Simulation summary

Formula; System; Method; Remark; Isotropic hyperfine parameter a(⁶⁹Ga) [MHz]; Axial hyperfine coupling constant b of ⁶⁹Ga (with A∥ = a + 2b) [MHz]
wurtzite gallium mononitride; substitutional Tc on the Ga site, charge +1, spin 1/2, about Cs symmetry, nucleus: Ga with 4 N at 1.93 to 1.97 Å, 3.26 Å from the atom with the most spin, mean of 2 alike; r²SCAN on HSE06 geometries; "the isotropic part lacks core polarization; in a test radical the isotropic part was over 25% off the all-electron value"; 5.06; 1.36
monoclinic gallium sesquioxide; Li_Ga–Si_Ga center, charge 0, spin 1/2, on the Ga site with 4 O at a mean 1.84 Å and the Ga site with 4 O at a mean 1.84 Å, about C1 symmetry, nucleus: Ga with 4 O at 1.83 to 1.86 Å, 3.3 Å from the atom with the most spin; hybrid DFT (HSE06); the isotropic part lacks core polarization; -14.0; 0.49
ZB gallium monoarsenide; Si_As–V_As center, charge -1, spin 1/2, about C1 symmetry, nucleus: Ga with 4 As at 2.44 to 2.46 Å, 4.12 Å from the atom with the most spin; hybrid DFT (HSE06); "this charge is never the stable one; the isotropic part lacks core polarization"; 145; 6.03